DFT results

Within optB88-vdW, MoLi2NaF6 (R-3) is found to have a largest spin moment on one atom of 2.538 μB.

Within r2SCAN, CoPt3O6 (Cmmm) (remark: not the ground state) is found to have a largest spin moment on one atom of 2.667 μB.

Within rVV10, NiPb2F6 (P-3) (using the Sn2NiF6 cell parameters) is found to have a largest spin moment on one atom of 1.680 μB.

Within HSE06, Ni2SrBaO6 (Fm-3m) is found to have a largest spin moment on one atom of 1.157 μB.

O (P42/mnm) was studied in HSE06+D3, where its largest spin moment on one atom equals 0.830 μB.

Within HSE06, ZnMn3S2Te2 (R3m) (remark: not the ground state) is found to have a largest spin moment on one atom of 4.604 μB.

Within HSE06, V3Ba2O9 (P21) (+2.25% [001] uniaxial strain, lateral dimensions fixed) is found to have a largest spin moment on one atom of 0.782 μB, an energy relative to the unstrained cell of 2.938 meV/atom and a uniaxial stress, positive in tension of 2.777 GPa.

Mn2RuC6As6 (P-31m) was studied in r2SCAN (remark: doubtful: two programs disagree under PBEsol), where its largest spin moment on one atom equals 4.348 μB.

Within PBEsol, MnSe (R-3m) is found to have a largest spin moment on one atom of 4.156 μB.

Within HSE06, GdCuO2 (P63/mmc) (at 4.5 GPa) is found to have a largest spin moment on one atom of 6.928 μB.

Within TASK, RuLiF6 (R-3) is found to have a largest spin moment on one atom of 2.269 μB.

Within HSE06, AgOsO4 (I-4) is found to have a largest spin moment on one atom of 0.540 μB.